DFT results

SnSi15 in P3m1, #156 by MS-PBEl → electronic DOS in a window of about ±0.4 eV centered on the Fermi energy 0.054 states/eV per atom
Cd3Pb4SeTe6 in P-1, #2 by HSE → computed maximum gap around the Fermi energy 0.606 eV, computed E_LUMO − E_HOMO 0.606 eV
(11-20) Cd3Mg2S4Se surface in R3m, #160, 6.2 Å slab by HSE → computed direct gap E_g,dir 3.076 eV
HfTiSnSe5S in Cm by GAM (remark: doubtful: it includes the strain energy of another functional's geometry) → heat of formation -0.55 eV atom⁻¹